DFT results

crystal, case, method, remark, result
a-Al2O3 with an OH site density of 7.2 sites/nm², "reaction O-H* + SiMe2(C2H4CF3)(NMe2) → O-SiMe2(C2H4CF3)* + HNMe2 (SiMe2(C2H4CF3)(NMe2) = (dimethylamino)dimethyl(3,3,3-trifluoropropyl)silane), lateral cell area 1.11 nm², under 10 Pa of gas", transition-state theory on r2SCAN+rVV10, not checked against measurements; one patch of a glass that a learned potential made; the slab has a lower form, Arrhenius activation energy of desorption of the gaseous product (250 °C) 0.70 eV; log10 of the prefactor of desorption of the gaseous product in s⁻¹ (250 °C) 17.1; log10 of the rate constant of desorption of the gaseous product in s⁻¹ (250 °C) 10.3
bare (100) face of TiN, "reaction C4H4N* + H2 → pyrrole + H* at a full inhibitor layer of pyrrole (bound by pyrrole → C4H4N* + ½ H2; 3.9 per nm²), lateral cell area 1.78 nm², under 10 Pa of gas", transition-state theory on optB88-vdW//r2SCAN+rVV10, r2SCAN+rVV10 missed its lab check on layers' densities and losses; a lower path may exist; includes a rearrangement of the surface, Arrhenius activation energy of the reaction from the adsorbed state (250 °C) 0.90 eV; log10 of the rate constant of the reaction from the adsorbed state in s⁻¹ (250 °C) 3.8
clean (001) surface of C54-TiSi2, "MoCl5 adsorbed on a full inhibitor layer of 3-hexyne (bound by hexyne → C6H9* + H*; 2.6 per nm²), less one molecule per cell,, lateral cell area 1.57 nm², under 10 Pa of gas", transition-state theory on r2SCAN+rVV10, not checked against measurements; the slab has a lower form; with estimated vibrations, "log10 of the equilibrium fractional coverage by the intact molecule, ignoring reactions (400 °C) 0.0"
amorphous HfO2 with 6.7 OH per nm², "reaction [C6H6N]* + GaMe3 → Me* + [C6H6N]GaMe2 (GaMe3 = trimethylgallium) at a full inhibitor layer of aniline (bound by aniline + OH* → C6H6N* + H2O; 4.2 per nm²), 1.19 nm² cell", r2SCAN+rVV10, not checked against measurements; one patch of a glass that a learned potential made, reaction energy (from the separated reactants to the adsorbed products) 0.97 eV; reaction energy (from the separated reactants to the separated products) 0.70 eV
a-SiO2 with an OH site density of 4.1 sites/nm², "reaction O-H* + RuCpEt(CO)2 → O-Ru(C5H5)(CO)2* + C2H6 (RuCpEt(CO)2 = dicarbonyl(cyclopentadienyl)(ethyl)ruthenium) at a full inhibitor layer of bis(dimethylamino)dimethylsilane (bound by SiMe2(NMe2)2 + H* → SiC4H12N* + C2H7N; 2.1 per nm²), less one molecule per cell,, surface cell area 1.45 nm²", r2SCAN+rVV10, one patch of a glass that a learned potential made; the reference layer relaxed to a lower form; the slab has a lower form, reacting H-C distance at the transition state 1.32 Å; reacting Ru-O distance at the transition state 2.97 Å; reacting O-H distance at the transition state 1.40 Å; reacting Ru-C distance at the transition state 2.42 Å
a-TiO2 (4.1 OH/nm²) bearing O-MoOCl3* from O-H* + MoOCl4 → O-MoOCl3* + HCl, "reaction MoOCl3* + H2 → MoHCl3(OH)*, surface cell area 1.46 nm²", optB88-vdW//r2SCAN+rVV10, not checked against measurements; one patch of a glass that a learned potential made, activation barrier (from the adsorbed state) 1.79 eV; transition-state energy (relative to the separated reactants) 1.71 eV; reaction energy (from the separated reactants to the adsorbed products) 0.67 eV
"amorphous Si3N4 film surface with NH2 and NH site densities of 4.3 and 4.3 nm⁻², respectively", "reaction [C6H5O]* + HfCl4 → Cl* + [C6H5O]HfCl3 at a full inhibitor layer of phenol (bound by phenol → C6H5O* + H*; 1.7 per nm²), less one molecule per cell,, lateral cell area 1.16 nm², under 10 Pa of gas", transition-state theory on HSE06-D3(BJ)//r2SCAN+rVV10, not checked against measurements; an unconfirmed saddle; its edge-sharing tetrahedra may be unusually reactive; one patch of a glass that a learned potential made; the slab has a lower form; with estimated vibrations, "log10 of the net rate per site in s⁻¹, ignoring competing reactions (150 °C) -15.4; log10 of the net rate per site in s⁻¹, ignoring competing reactions (250 °C) -10.0; log10 of the net rate per site in s⁻¹, ignoring competing reactions (350 °C) -6.3"
bare W(110), "reaction SiH3(NiPr2) → SiH2(NiPr2)* + H* (SiH3(NiPr2) = (diisopropylamino)silane) at a full inhibitor layer of aniline (bound by aniline → C6H6N* + ½ H2; 2.7 per nm²), less one molecule per cell,, 1.48 nm² cell", rev-vdW-DF2//r2SCAN+rVV10, not checked against measurements, transition-state energy (relative to the separated reactants) -3.19 eV; activation barrier (from the adsorbed state) 0.15 eV; reaction energy (from the separated reactants to the adsorbed products) -3.32 eV
bare Ru(0001), "reaction Ru(EtCp)2 → C14H17Ru* + H* (by C-H scission; Ru(EtCp)2 = bis(ethylcyclopentadienyl)ruthenium) at a full inhibitor layer of (tert-butyl)(dimethylamino)dimethylsilane (bound by SiMe2(tBu)(NMe2) → SiC8H20N* + ½ H2; 1.9 per nm²), less one molecule per cell,, 1.57 nm² cell, gas at 10 Pa", transition-state theory on r2SCAN+rVV10, "not checked against measurements; an unconfirmed saddle; assumes that the H is carried off; the inhibitors move aside, over an unknown barrier; with estimated vibrations", "log10 of the net rate per site in s⁻¹, ignoring competing reactions (150 °C) 4.2; log10 of the net rate per site in s⁻¹, ignoring competing reactions (250 °C) 4.1; log10 of the net rate per site in s⁻¹, ignoring competing reactions (350 °C) 4.1"
amorphous RuO2 film on Ru(0001) bearing 3.8 OH/nm² (model of the native oxide on Ru), "reaction O-H* + Ru(tmm)(CO)3 → O-Ru(CO)3(tmm·H)* (Ru(tmm)(CO)3 = tricarbonyl(trimethylenemethane)ruthenium) at a full inhibitor layer of (dimethylamino)trimethylsilane (bound by SiMe3(NMe2) + H* → SiC3H9* + C2H7N; 2.5 per nm²), lateral cell area 1.57 nm², under 10 Pa of gas", transition-state theory on r2SCAN+rVV10, "not checked against measurements; a surface atom is drawn up, over an unknown barrier; from a constrained structure, not a true saddle; one patch of a glass that a learned potential made; the product can fall back, so it assumes a further step that takes 1 s; the true top may be higher; with estimated vibrations", "log10 of the net rate per site in s⁻¹, ignoring competing reactions (150 °C) -25.1"
pristine Si–Co–Si trilayer-terminated CoSi2(111), "tetrakis(dimethylamido)hafnium adsorbed on a full inhibitor layer of butanethiol (bound by BuSH → C4H9S* + H*; 3.6 per nm²), less one molecule per cell,, surface cell area 1.10 nm²", transition-state theory on optB88-vdW//r2SCAN+rVV10, not checked against measurements; with estimated vibrations, Arrhenius activation energy of molecular desorption (250 °C) 1.27 eV; log10 of the rate constant of molecular desorption in s⁻¹ (150 °C) 3.9; log10 of the rate constant of molecular desorption in s⁻¹ (250 °C) 6.8; log10 of the rate constant of molecular desorption in s⁻¹ (350 °C) 8.8
bare Ta(110), "HfCl4 adsorbed on a full inhibitor layer of aniline (bound by aniline → C6H6N* + ½ H2; 2.4 per nm²), less one molecule per cell,, 1.23 nm² cell", r2SCAN+rVV10, -, shortest distance from the molecule's Cl to the surface's Ta 2.54 Å; shortest distance from the molecule's Hf to the surface's Ta 2.75 Å; height of the precursor's Hf above the undisturbed layer's top heavy atom 0.0 Å; net Bader charge of the adsorbed molecule -1.22 e
wurtzite-type CoO(0001) surface with a bridging OH coverage of 5.7 nm⁻² (model of the native oxide of Co), "reaction O-H* + Ru(tmm)(CO)3 → O-Ru(CO)3(tmm·H)* (Ru(tmm)(CO)3 = tricarbonyl(trimethylenemethane)ruthenium) at a full inhibitor layer of butanethiol (bound by BuSH + OH* → C4H9S* + H2O; 5.7 per nm²), less one molecule per cell,, lateral cell area 1.40 nm², under 10 Pa of gas", transition-state theory on rev-vdW-DF2//r2SCAN+rVV10, "not checked against measurements; a higher saddle may lie on the way; from a constrained structure, not a true saddle; this method nearly closes the oxide's gap; with estimated vibrations", Arrhenius activation energy of the reaction from the adsorbed state (250 °C) 3.29 eV; log10 of the rate constant of the reaction from the adsorbed state in s⁻¹ (250 °C) -18.8; log10 of the reaction probability per collision (250 °C) -33.4
"Si0.5Ge0.5(100)-(2×1), with one H on each dimer atom", "reaction Ge-H* + Si3H8 → Ge-SiH(SiH3)2* + H2, 1.22 nm² cell, gas at 10 Pa", transition-state theory on ωB97M-V//r2SCAN+rVV10, not checked against measurements; one random arrangement of the alloy, Arrhenius activation energy of desorption of the gaseous product (250 °C) 0.01 eV; log10 of the rate constant of desorption of the gaseous product in s⁻¹ (250 °C) 12.1
Ge(100)-(2×1):H with one H per dimer atom, "reaction MoOCl4 → MoOCl3* + Cl*, surface cell area 1.28 nm²", r2SCAN+rVV10, this method missed its lab check on barriers; an electron probably moves on adsorption; the saddle may be that of another motion, activation barrier (from the adsorbed state) 0.89 eV
"bare Ru(0001) versus amorphous Si2N2O with 1.7 NH2, 3.4 OH and 3.4 NH per nm²", "initial uptake of bis(cyclopentadienyl)ruthenium with no inhibitor, precursor at 10 Pa", transition-state theory on rev-vdW-DF2//r2SCAN+rVV10 (no better than guessing on published processes), "this method missed its lab check on sticking probabilities; first steps on ideal surfaces, not a film's selectivity; one patch of a glass that a learned potential made; the limits are for a further step that takes 1 s or no time; the slab has a lower form; this approach missed its lab check on selectivity; uptake on Ru(0001) may be too high", lower limit of log10 of the uptake rate on Ru(0001) over that on Si2N2O (150 °C) 21.5; upper limit of log10 of the uptake rate on Ru(0001) over that on Si2N2O (150 °C) 25.2